Computed values

rhombohedral BaTiO3 (R3m), interstitial N by DD-RSH-CAM => nearest-neighbor N-O distance (charge state +5) 1.22 angstrom, nearest-neighbor N-O distance (charge state +3) 1.23 angstrom, nearest-neighbor N-O distance (charge state +2) 1.33 angstrom, nearest-neighbor N-O distance (charge state +1) 1.21 angstrom, nearest-neighbor N-O distance (charge state 0) 1.29 angstrom, nearest-neighbor N-O distance (charge state -1) 1.38 angstrom